DFT results

DFT (PBE) gives CoIr3 (Pm-3m) a calculated E_gap of 0.00 eV.
PBEsol+D3(BJ) predicts that Lu4Se3S (Pm-3m) has a calculated E_gap of 0.00 eV.
PBE0 predicts that the (100) surface of Y2ScInN4 (I4/mmm) (11.9 Å film) has a calculated E_gap of 1.92 eV.